Computed values

MoW5 (C2/m) | r2SCAN meta-GGA | shortest distance from Mo to its first shell of neighbours: 2.743 Å | longest distance from Mo to its first shell of neighbours: 2.745 Å
MoAs2 (C2/m) | r2SCAN meta-GGA | shortest distance from Mo to its first shell of neighbours: 2.579 Å | longest distance from Mo to its first shell of neighbours: 3.327 Å
Mo6WTa2 (C2/m) | r2SCAN meta-GGA | shortest distance from Mo to its first shell of neighbours: 2.730 Å | longest distance from Mo to its first shell of neighbours: 2.779 Å
La2Mo4O15 (P21/c) | r2SCAN meta-GGA | shortest distance from Mo to its first shell of neighbours: 1.711 Å | longest distance from Mo to its first shell of neighbours: 1.821 Å
W6Mo2Nb2Ta (Cm) | r2SCAN meta-GGA | shortest distance from Mo to its first shell of neighbours: 2.732 Å | longest distance from Mo to its first shell of neighbours: 2.793 Å